Calculated properties

Co5Ni4Cu2Ag in Cm by BEEF-vdW → net spin moment 0.9 μ_B/atom
Sr2Au3Zn4Sn in P-4m2 by HSE → formation energy -0.5 eV atom⁻¹
Hg2Zn2S3Se in Cm, neutral Se-on-Hg antisite (next to 4 S), 32-atom cell, from the pure elements by HSE → E_form 2.3 eV
TaMo6 in R-3m by LDA → density of states within about 0.2 eV of the Fermi energy 0.516 states/eV per atom
Ca2NiTe4O10Cl2 in No. 2, Cl_i⁰, 38-atom host supercell by HSE → calculated energy gap between occupied and unoccupied states 1.629 eV, net spin magnetic moment per cell 3 μB, highest spin moment of any atom 1.698 μB
BaYZn2Ge2 in No. 194, Ag_Zn, 1 out of 12 by GGA-PBEsol → density of states within about 0.4 eV of the Fermi energy 0.519 states/eV per atom
RaPdO3 in No. 186 by HSE → calculated largest Eg near the Fermi energy 3.191 eV, calculated energy gap between occupied and unoccupied states 3.191 eV
Ga4PAs2Sb in P-42m by r²SCAN → lattice parameter a 5.734 Å, c 5.726 Å
La3IrPd2Sn3 in No. 189, Pd_La⁰, 27-atom host supercell by GGA-PBEsol → density of states within about 0.4 eV of the Fermi energy 0.538 states/eV per atom
Ti2Se3 in P21/m, neutral Ti interstitial, 30-atom cell, Se-rich by AM05 (remark: doubtful: it includes the strain energy of another functional's geometry) → E_form 2.1 eV
HfNiCuIn in P-3m1, neutral Hf-on-Cu antisite, 32-atom cell, from the pure elements by MACE-MPA-0 (machine-learned potential) → E_form 2.0 eV
BaPtBiO6 in No. 149, Bi_i⁰, 27-atom cell, μi = μi(pure element) by SevenNet-l3i5 (machine-learned potential) → E_form -1.8 eV
L12 titanium trialuminide in No. 221, Mg_Al, 1 out of 24 by r²SCAN → density of states within about 0.4 eV of the Fermi energy 0.510 states/eV per atom
Cu2B2S3Se in C2, Hg substituting for Cu, 1 in 8 by GGA-PBEsol → energy of substitution 2.7 eV
NaLi3C4N4 in Pm by r²SCAN (remark: doubtful: the cell isn't fully relaxed) → average electron effective mass 1.55 m0
GeSi2 in No. 11, V_Ge⁰ (next to 2 Ge and 2 Si), 48-atom host supercell by HSE → calculated energy gap between occupied and unoccupied states 0.000 eV